Computed values

When wurtzite-derived Mg2PN3 (ε_biax = +1% in the (100) plane) is calculated with DFT-HSE06, the calculated smallest direct gap is 5.797 eV.